Simulation summary

Mo on Ge's site in rutile GeO2 (P42/mnm) (charge 0, spin 1, about D2h symmetry, nucleus: Ge with 6 O at 1.86 to 1.91 Å, 3.47 Å from the atom with the most spin, mean of 4 alike) was studied in DD-PBE0 on HSE06 geometries, where its nuclear quadrupole coupling constant CQ of ⁷³Ge equals 18.8 MHz and its site spin magnetisation (Voronoi-cell integration) equals 0.005 electrons. A Fe–Ge defect pair (Fe(Ga)–Ge(Ga)) in GaN (gallium nitride) (charge +1, spin 5/2, about Cs symmetry, nucleus: Ge with 4 N at 1.88 Å, part of the defect, 3.2 Å from the atom with the most spin) was studied in PBEsol on HSE06 geometries, where its nuclear quadrupole coupling constant CQ of ⁷³Ge equals -2.45 MHz and its site spin magnetisation (Voronoi-cell integration) equals 0.012 electrons.